First-principles data

bare (0001) face of beta-Si3N4, C atom (in C3H8N; bonded to 3 H and N) of the adsorbed product of the step Hf(NEtMe)4 → Hf(NEtMe)3* + NEtMe*, surface concentration Γ = 0.67 nm⁻² by r2SCAN ΔSCF on r2SCAN+rVV10 geometries (remark: not checked against measurements; the surface is metastable, as it has a lower form; the product may have lower forms) => core-level shift of C 1s, referenced to C bonded to 3 H and N in isolated Hf(NEtMe)4, mean of 4 such atoms -0.37 eV, initial-state part of the C 1s shift relative to C bonded to 3 H and N in gaseous Hf(NEtMe)4, a mean over 4 such atoms 0.58 eV, ΔE_FS for C 1s relative to C bonded to 3 H and N in gaseous Hf(NEtMe)4, mean of 4 such atoms -0.95 eV
bare amorphous Al2O3, C atom (in C2H6Ga; bonded to 3 H and Ga; one of 2 alike) of reacted GaMe3 (split into C2H6Ga (on O) and CH3 (on Al)), coverage 0.90 per nm² by r2SCAN ΔSCF on r2SCAN+rVV10 geometries (remark: not checked against measurements; one small patch, and a learned potential made the glass; other products may be lower) => chemical shift ΔE_b of the C 1s core level relative to C with 3 H and one Ga as bonded neighbours in an isolated Ga(CH3)3 molecule -0.37 eV, carbon 1s initial-state core-level shift relative to C bonded to 3 H and Ga in gaseous GaMe3 0.58 eV, ΔBE_final(C 1s) vs. gas-phase GaMe3, C with 3 H and Ga neighbours -0.95 eV
pristine Ir(111), C atom (in a molecule with no bond to the surface; bonded to 3 H and Si; one of 6 alike) of intact adsorbed SiMe3(NHSiMe3), surface concentration Γ = 0.98 nm⁻² by RPBE ΔSCF on r2SCAN+rVV10 geometries (remark: not checked against measurements; at best metastable, as a reacted form is lower; the hole is probably overscreened in this small cell) => core-level C 1s binding-energy shift (relative to C bonded to 3 H and Si in gaseous SiMe3(NHSiMe3), after adding the adsorbate-free surface's work function) -0.24 eV
bare monoclinic-phase HfO2 (-111) substrate, C atom (bonded to H and 2 C; one of 3 alike) of intact adsorbed pyridine, surface concentration Γ = 0.76 nm⁻² by HSE06 ΔSCF on r2SCAN+rVV10 geometries (remark: not checked against measurements) => ΔBE(C 1s) relative to C bonded to H and 2 C in gas-phase pyridine, 3-atom average 0.13 eV
bare Ru(0001), C atom (bonded to 2 C and 2 Co) of intact adsorbed dicobalt hexacarbonyl tert-butylacetylene, coverage 0.63 per nm² by RPBE ΔSCF on r2SCAN+rVV10 geometries (remark: not checked against measurements; partly dissociated, with a bond stretched by over 18%) => core-level C 1s binding-energy shift (relative to C bonded to 2 C and 2 Co in gaseous CCTBA, after adding the adsorbate-free surface's work function) -2.03 eV
dimerized Si(100) (2×1) with a monolayer of H, one on each dimer atom, C atom (in C4H9O; bonded to 2 H and 2 C; one of 2 alike) of reacted butanal (turned into C4H9O (with H from the slab, on Si)), surface concentration Γ = 0.85 nm⁻² by HSE06 ΔSCF on r2SCAN+rVV10 geometries (remark: not checked against measurements; other products may be lower) => core-level C 1s binding-energy shift (relative to C bonded to 2 H and 2 C in gaseous butanal, a mean over 2 such atoms) -1.81 eV
pristine Cu(100), C atom (bonded to 3 C) of intact adsorbed Ru(EtCp)2, surface concentration Γ = 0.99 nm⁻² by PBEsol ΔSCF on r2SCAN+rVV10 geometries (remark: not checked against measurements; partly dissociated, with a bond stretched by over 18%) => core-level C 1s binding-energy shift (relative to C bonded to 3 C and Ru in gaseous Ru(EtCp)2, after adding the adsorbate-free surface's work function) -0.84 eV
OH-covered β-Ga2O3(010) (terminal hydroxyl density 5.8 nm⁻², bridging hydroxyl density 5.8 nm⁻²), C atom (in C4H12N2Sn; bonded to 3 H and N; one of 4 alike) of the adsorbed product of the step O-H* + O-Sn(NMe2)3* → (O)2Sn(NMe2)2* + HNMe2 (earlier: Sn(NMe2)4 binds at O-H and loses NMe2 as HNMe2), surface concentration Γ = 0.73 nm⁻² by r2SCAN ΔSCF on r2SCAN+rVV10 geometries (remark: not checked against measurements; the product may have lower forms) => ΔBE(C 1s) relative to C bound to 3 H and N in TDMASn vapor -1.00 eV, initial-state contribution to the C 1s core-level shift relative to C bonded to 3 H and N in gas-phase Sn(NMe2)4 -0.05 eV, ΔE_FS, final-state part of the C 1s CLS referenced to C bound to 3 H and N in gaseous Sn(N(CH3)2)4 -0.95 eV
silanol-terminated SiO2 (α-cristobalite, (101) face) with 4.9 single ≡Si–OH sites per nm², C atom (in C5H12CuNO; bonded to 3 H and N; 1.3 Å above the adsorbate-free surface's top heavy atom) of the adsorbed product of the step O-H* + Cu(dmap)2 → O-Cu(dmap)* + Hdmap (dmap = 1-dimethylamino-2-propoxo), surface concentration Γ = 0.61 nm⁻² by HSE06 ΔSCF on r2SCAN+rVV10 geometries (remark: not checked against measurements; the product may have lower forms) => C 1s core-level shift with respect to C bound to 4 H atoms in gaseous CH4 0.89 eV
pristine Mo(110), C atom (bonded to 2 H, C and Si) of intact adsorbed Si(nPr)(OMe)3, surface concentration Γ = 0.65 nm⁻² by r2SCAN ΔSCF on r2SCAN+rVV10 geometries (remark: not checked against measurements; at best metastable, as a reacted form is lower; the hole is probably overscreened in this small cell; a charge-transfer final state, so the main line may lie higher) => core-level C 1s binding-energy shift (relative to C bonded to 2 H, C and Si in gaseous Si(nPr)(OMe)3, after adding the adsorbate-free surface's work function) 0.83 eV, final-state (screening) part of the C 1s shift (relative to C bonded to 2 H, C and Si in gaseous Si(nPr)(OMe)3, after adding the adsorbate-free surface's work function) -1.49 eV
bare cubic TaN(100), distorted, C atom (bonded to 3 C) of intact adsorbed Ru(EtCp)2, coverage 0.65 per nm² by RPBE ΔSCF on r2SCAN+rVV10 geometries (remark: not checked against measurements; the thin slab distorts; the surface is metastable, as it has a lower form; a lower magnetic state wasn't used; partly dissociated, with a bond stretched by over 18%; the slab is probably too thin, so it may be 0.4 eV off; a bond of the surface opens) => core-level C 1s binding-energy shift (relative to C bonded to 3 C and Ru in gaseous Ru(EtCp)2, after adding the adsorbate-free surface's work function) -2.57 eV
pristine (001) facet of C54-type TiSi2, C atom (in C5H5; bonded to H and 2 C, and to Ti of the surface; one of 5 alike) of reacted TiCp(NMe2)3 (split into C6H18N3Ti (on Si and Ti) and C5H5 (on Ti)), surface concentration Γ = 0.64 nm⁻² by PBEsol ΔSCF on r2SCAN+rVV10 geometries (remark: not checked against measurements; the thin slab distorts; the surface is metastable, as it has a lower form; other products may be lower) => core-level C 1s binding-energy shift (relative to C bonded to H, 2 C and Ti in gaseous TiCp(NMe2)3, after adding the adsorbate-free surface's work function) -1.42 eV
(0001)-oriented 4H-SiC with a single OH attached to every outermost silicon atom, C atom (bonded to 3 H and Al; one of 2 alike) of intact adsorbed AlMe2(OiPr), surface concentration Γ = 1.02 nm⁻² by HSE06 ΔSCF on r2SCAN+rVV10 geometries (remark: not checked against measurements; an idealized termination) => ΔBE(C 1s) vs. C bonded to 3 H and Al in AlMe2(OiPr)(g) -1.78 eV
hydroxylated wurtzite ZnO(0001), with 5.6 bridging OH per nm², C atom (in CH3Ga; bonded to 3 H and Ga) of the adsorbed product of the step O-H* + O-GaMe2* → (O)2GaMe* + CH4 (earlier: GaMe3 binds at O-H and loses Me as CH4), coverage 0.92 per nm² by HSE06 ΔSCF on r2SCAN+rVV10 geometries (remark: not checked against measurements; the slab has an unscreened polarization field; the product may have lower forms) => chemical shift ΔE_b of the C 1s core level relative to C with 3 H and one Ga as bonded neighbours in an isolated Ga(CH3)3 molecule -2.26 eV
pristine Co(0001), C atom (in C6H5S; bonded to H and 2 C, and to Co of the surface; C-C 1.43 to 1.44 Å, C-surface Co 2.04 Å; one of 2 alike) of reacted PhSH (split into C6H5S (on Co) and H (on Co)), surface concentration Γ = 1.19 nm⁻² by PBEsol ΔSCF on r2SCAN+rVV10 geometries (remark: not checked against measurements; other products may be lower) => core-level C 1s binding-energy shift (relative to C bonded to H and 2 C in gaseous PhSH, C-C 1.39 Å, the higher in binding energy of 2 such, after adding the adsorbate-free surface's work function) -0.95 eV
SiO2 on the polar faces of 4H-SiC, C atom (bonded to 1 H at 1.08 Å and 3 Si at 1.85 to 1.86 Å; bonded to the added H; 3.9 Å into the 4H-SiC from the interface at the Si face (0001) of 4H-SiC) at a Si vacancy with added 3 H (charge -1; 3.4 Å into the 4H-SiC from the interface at the Si face (0001) of 4H-SiC) in a stack by r2SCAN ΔSCF on HSE06 geometries (remark: atoms' shifts narrowly missed their lab check; one small model of the interface) => C 1s BE shift vs. the same atom without the defect -0.46 eV
germanium (100) surface (2×1) whose dimers each carry one hydrogen atom and one OH group, with all the groups on the same side of the row, C atom (in C11H24HfN3; bonded to H, 2 C and Hf; one of 5 alike) of reacted HfCp(NMe2)3 (turned into C11H24HfN3 (with H from the slab, on O)), surface concentration Γ = 0.78 nm⁻² by HSE06 ΔSCF on r2SCAN+rVV10 geometries (remark: not checked against measurements; other products may be lower) => C 1s chemical shift ΔE_b against C with H, 2 C and Hf neighbours in HfCp(NMe2)3 vapour -0.73 eV
pristine Ti(0001), C atom (in C4H10NSi; bonded to 2 H and Si, and to 2 Ti of the surface) of reacted SiMe2(NMe2)2 (split into C4H10NSi (on Ti), 2 × H (on Ti) and C2H6N (on Ti)), surface concentration Γ = 0.84 nm⁻² by r2SCAN ΔSCF on r2SCAN+rVV10 geometries (remark: not checked against measurements; other products may be lower) => work-function-corrected C 1s BE shift (adsorbate-free surface Φ added) relative to C bonded to 3 H and Si in gas-phase Me2Si(NMe2)2 -1.37 eV, initial-state part of the C 1s shift (relative to C bonded to 3 H and Si in gaseous SiMe2(NMe2)2, after adding the adsorbate-free surface's work function) 2.22 eV, final-state (screening) part of the C 1s shift (relative to C bonded to 3 H and Si in gaseous SiMe2(NMe2)2, after adding the adsorbate-free surface's work function) -3.59 eV
La2O3(0001) (hexagonal phase, clean surface), C atom (bonded to H and 2 C, and to La of the surface) of intact adsorbed hexafluoroacetylacetone (enol), surface concentration Γ = 0.83 nm⁻² by HSE06 ΔSCF on r2SCAN+rVV10 geometries (remark: not checked against measurements; a little less sure, as it converged slowly) => C 1s binding energy shift vs. C bound to H and 2 C in gaseous hexafluoroacetylacetone -2.81 eV
bare AlN(10-10), C atom (bonded to H, 2 C and Co; one of 5 alike) of intact adsorbed CoCp(CO)2, coverage 1.08 per nm² by PBEsol ΔSCF on r2SCAN+rVV10 geometries (remark: not checked against measurements) => core-level C 1s binding-energy shift (relative to C bonded to H, 2 C and Co in gaseous CoCp(CO)2) -0.84 eV
Pt(111), with a quarter layer of O in fcc hollows (2×2), C atom (in C8H10O2Ru; bonded to 3 C and Ru; one of 2 alike) of the adsorbed product of the step Ru(dmbd)(CO)3 → Ru(dmbd)(CO)2* + CO* (dmbd = 2,3-dimethylbutadiene), coverage 0.94 per nm² by r2SCAN ΔSCF on r2SCAN+rVV10 geometries (remark: not checked against measurements; the program warned about the relaxation's electronic state; the product may have lower forms) => core-level C 1s binding-energy shift (relative to C bonded to 3 C and Ru in gaseous Ru(dmbd)(CO)3, after adding the adsorbate-free surface's work function) -0.45 eV, initial-state part of the C 1s shift (relative to C bonded to 3 C and Ru in gaseous Ru(dmbd)(CO)3, after adding the adsorbate-free surface's work function) 1.49 eV, final-state (screening) part of the C 1s shift (relative to C bonded to 3 C and Ru in gaseous Ru(dmbd)(CO)3, after adding the adsorbate-free surface's work function) -1.94 eV
hydroxylated monoclinic ZrO2(-111), with 4.5 bridging OH per nm², C atom (in C6H18N3O3Zr; bonded to 3 H and N; one of 5 alike) of the adsorbed product of the step O-Zr(NMe2)3* + O3 → O-Zr(NMe2)2(NMeCH2-OOOH)* (earlier: Zr(NMe2)4 binds at O-H and loses NMe2 as HNMe2), coverage 0.75 per nm² by HSE06 ΔSCF on r2SCAN+rVV10 geometries (remark: not checked against measurements; the product may have lower forms) => ΔE_B(C 1s) referenced to the mean of 8 C atoms bonded to 3 H and N in gas-phase TDMAZ -0.43 eV
pristine In0.5Ga0.5As (110) facet, C atom (bonded to H and 2 C) of intact adsorbed acetylacetone (enol), surface concentration Γ = 0.69 nm⁻² by HSE06 ΔSCF on r2SCAN+rVV10 geometries (remark: not checked against measurements; the alloy is an ordered stand-in; less sure, as electrons probably drifted into a level that the hole pulls down) => C 1s binding energy shift relative to C bonded to H and 2 C in gas-phase acetylacetone -0.14 eV
pristine TiN (100) facet, C atom (bonded to 2 F, and to N and Ti of the surface) of intact adsorbed CF2, surface concentration Γ = 0.86 nm⁻² by PBEsol ΔSCF on r2SCAN+rVV10 geometries (remark: not checked against measurements) => XPS chemical shift of C 1s vs. C bonded to 2 F in CF2(g) (adsorbate-free surface work function added) -7.18 eV